First-principles data

r2SCAN+rVV10//rev-vdW-DF2 predicts that the reaction Ru(acac)2(CO)2* + O* → Ru(acac)2(CO)* + CO2* on Ru(0001) precovered with 7.5 O per nm² (1.59 nm² cell, acac: acetylacetonate) (remark: the same calculation in rev-vdW-DF2 missed its lab check on clean surfaces' barriers; only an estimate, as no saddle converged; the clean surface's cell may differ in width; the clean surface's value is doubtful) has an energy of the transition state less that on the clean surface, both relative to the gas of 2.40 eV.
rev-vdW-DF2 gives H loss from adsorbed NH₃ to give NH₂* and H* on Mo(321) after preadsorption of 2.4 C5H5 per nm² (periodic surface cell of 1.67 square nanometres) (remark: this method missed its lab check on clean surfaces' barriers; the layer has a lower arrangement that the search missed; the clean surface's cell may differ in width) an energy of the transition state less that on the clean surface, both relative to the gas of 0.54 eV.
RPBE//rev-vdW-DF2 predicts that the reaction AlH₃(N(CH₃)₃)* → AlH₃* + N(CH₃)₃* on Rh(111) precovered with 11.9 Al per nm² (periodic surface cell of 1.01 square nanometres) (remark: the barrier may be too high, as the path starts above the reactants' lowest state; the saddle has no imaginary mode on a rigid slab; the surface itself rearranges; the layer rearranges into a higher form than its reference, and a lower one may exist; the search may have missed a lower arrangement of the layer; the clean surface was searched harder than the layer; the saddle is mainly another motion than the bond's breaking; further bonds break past the saddle) has an energy of the transition state less that on the clean surface, both relative to the gas of 1.01 eV.